First-principles data

double perovskite Ca2ScSbO6, antisite calcium on the scandium sublattice (Ca_{Sc}) | r2SCAN with HSE06 band edges | transition level above valence band (0/-1) 1.07 eV | transition level below conduction band (0/-1) 4.71 eV
spinel AgIn5S8, substitutional Pr impurity at the Ag site | r2SCAN with HSE06 band edges (remark: further charges may be stable; 4f levels left out) | transition level above valence band (+2/+1) 0.90 eV | transition level below conduction band (+2/+1) 0.05 eV | transition level above valence band (+1/0) 0.94 eV | transition level below conduction band (+1/0) 0.01 eV
rhombohedral LaAlO3, nitrogen–nitrogen complex (N_{O}–N_{O}) | r2SCAN | transition level above valence band (+4/+3) 0.34 eV | transition level above valence band (+3/+2) 0.94 eV | transition level above valence band (+2/+1) 1.55 eV | transition level above valence band (+1/0) 1.65 eV | transition level above valence band (0/-2) 1.77 eV
ordered Cd0.2Zn0.8Se0.8S0.2 [#44], aluminum atom occupying a zinc lattice site (Al_{Zn}), 4d position, fractional coordinates 0, 0.4, 0.02 | r2SCAN with HSE06 band edges | transition level above valence band (+1/0) 2.28 eV | transition level below conduction band (+1/0) 0.02 eV
BiSb7Te12 [#12], nitrogen atom occupying a tellurium lattice site (N_{Te}), crystallographic position 8j, x/a = 0.03, y/b = 0.38, z/c = 0.35 | r2SCAN+rVV10 with HSE06 band edges | transition level above valence band (0/-1) 0.00 eV | transition level below conduction band (0/-1) 0.48 eV
Ca2Al2O5 [#69], fluorine atom occupying an oxygen lattice site (F_{O}), at (0.25, 0.25, 0.25), Wyckoff 8f | r2SCAN with HSE06 band edges (remark: further charges may be stable) | transition level above valence band (+1/-1) 4.93 eV | transition level below conduction band (+1/-1) 0.23 eV
skippenite (Bi2TeSe2), tin atom occupying a bismuth lattice site (Sn_{Bi}) | HSE06 (remark: further charges may be stable) | transition level above valence band (+1/-1) 0.52 eV | transition level below conduction band (+1/-1) 0.68 eV
Ca2Zr3O8 [#12], niobium atom occupying a zirconium lattice site (Nb_{Zr}), 4h position, fractional coordinates 0, 0.26, 0.5 | DD-RSH-CAM | transition level above valence band (+1/0) 4.98 eV | transition level below conduction band (+1/0) 2.04 eV | transition level above valence band (0/-1) 5.81 eV | transition level below conduction band (0/-1) 1.21 eV | transition level above valence band (-1/-2) 6.56 eV | transition level below conduction band (-1/-2) 0.45 eV
Mg3Te2Se [Cc], Te vacancy, site 4a at 0.39 0.25 0.64 | r2SCAN+rVV10 with HSE06 band edges (remark: further charges may be stable) | transition level above valence band (+2/0) 1.63 eV | transition level below conduction band (+2/0) 1.57 eV | transition level above valence band (0/-1) 2.94 eV | transition level below conduction band (0/-1) 0.27 eV
Y2Si2O7 [P21/m], Mg on Y's site | DD-RSH-CAM (remark: further charges may be stable) | transition level above valence band (0/-1) 2.61 eV | transition level below conduction band (0/-1) 6.45 eV
GaS [#166], bromine atom occupying a sulfur lattice site (Br_{S}) | r2SCAN+rVV10 with HSE06 band edges (remark: further charges may be stable) | transition level above valence band (+1/-1) 1.74 eV | transition level below conduction band (+1/-1) 0.68 eV
ZnCN2 [I-42d], Cr on Zn's site | HSE06 | transition level above valence band (+1/0) 1.83 eV | transition level below conduction band (+1/0) 3.09 eV | transition level above valence band (0/-1) 3.99 eV | transition level below conduction band (0/-1) 0.93 eV | transition level above valence band (-1/-2) 4.71 eV | transition level below conduction band (-1/-2) 0.21 eV
beta-SnSe [#63], nitrogen atom occupying a selenium lattice site (N_{Se}) | r2SCAN+rVV10 with HSE06 band edges (remark: By its imaginary polar vibration the perfect crystal would distort at 0 K, and these numbers are for the undistorted form) | transition level above valence band (0/-1) 0.00 eV | transition level below conduction band (0/-1) 0.48 eV
minrecordite (CaZn(CO3)2), hydrogen interstitial (H_{i}) | HSE06 | transition level above valence band (+1/-1) 3.29 eV | transition level below conduction band (+1/-1) 2.89 eV
Cs2CdSn3Se8 [P212121], Cd on Sn's site, site 4a at 0.23 0.43 0.98 | HSE06 (remark: further charges may be stable) | transition level above valence band (+2/0) 0.62 eV | transition level below conduction band (+2/0) 1.40 eV | transition level above valence band (0/-2) 1.36 eV | transition level below conduction band (0/-2) 0.66 eV
Ba8Al10O5(BO3)12 [#2], potassium atom occupying a barium lattice site (K_{Ba}), Wyckoff position 2i (0.28, 0.45, 0.86) | r2SCAN with HSE06 band edges (remark: further charges may be stable) | transition level above valence band (0/-1) 1.86 eV | transition level below conduction band (0/-1) 4.39 eV
KNdS2 [R-3m], K vacancy | HSE06 (remark: further charges may be stable; 4f levels left out) | transition level above valence band (+1/-1) 0.57 eV | transition level below conduction band (+1/-1) 2.55 eV
AlN, scandium–vacancy complex (Sc_{Al}–V_{Al}) | HSE06 (remark: Sc_Al–v_Al can rearrange into a lower defect) | transition level above valence band (-2/-3) 2.77 eV | transition level below conduction band (-2/-3) 2.83 eV
Hf2N2S [#71], oxygen atom occupying a nitrogen lattice site (O_{N}) | r2SCAN with HSE06 band edges (remark: further charges may be stable) | transition level above valence band (+1/0) 3.19 eV | transition level below conduction band (+1/0) 0.01 eV
α-SrAl2O4, fluorine atom occupying an oxygen lattice site (F_{O}), Wyckoff position 2a (0.1, 0.51, 0.73) | HSE06 | transition level above valence band (+1/-1) 5.29 eV | transition level below conduction band (+1/-1) 0.66 eV
hexagonal La2O3 [P-3m1], C on La's site | PBE0 (remark: C_La(-3) can rearrange into a lower defect; C_La can rearrange into a lower defect; the host may rearrange around C_La(-4); the host may rearrange around C_La(-3)) | transition level above valence band (-3/-4) 4.70 eV
Bi3In4S10 [#2], arsenic atom occupying a sulfur lattice site (As_{S}), Wyckoff position 2i (0.37, 0.52, 0.9) | HSE06 | transition level above valence band (+3/-1) 0.53 eV | transition level below conduction band (+3/-1) 1.05 eV
HP2-SiS2 [#14], interstitial silicon (Si_{i}) | HSE06 | transition level above valence band (+4/+2) 0.09 eV | transition level below conduction band (+4/+2) 3.78 eV | transition level above valence band (+2/0) 1.79 eV | transition level below conduction band (+2/0) 2.07 eV | transition level above valence band (0/-1) 2.94 eV | transition level below conduction band (0/-1) 0.92 eV
MgSi2B12 [#62], gallium atom occupying a silicon lattice site (Ga_{Si}), 4c position, (x, y, z) = (0.08, 0.25, 0.87) | HSE06 | transition level above valence band (+1/0) 0.44 eV | transition level below conduction band (+1/0) 2.20 eV | transition level above valence band (0/-1) 1.03 eV | transition level below conduction band (0/-1) 1.61 eV